Calculated properties

Rb2AgNbSe4 (Fddd)
functional: r2SCAN+rVV10
remark: another defect is cheaper
lowest antisite pair formation energy: 2.12 eV

MgYGe (P-62m, No. 189), elements: metals
functional: LDA
lowest antisite pair formation energy: 1.19 eV